DFT results

(010) Co₂Ge₃ surface (space group C2/c), 9.9 Å thick film by DFT-r2SCAN -> average DOS within approximately ±0.2 eV of the Fermi level 0.433 states/eV per atom